{"formula": "KHg4Ga5Se6S6", "sg": "P1", "xc": "r²SCAN", "density [g/cm³]": 5.49, "energy above competing phases [meV/atom]": 34, "cohesive energy [eV/atom]": 2.91}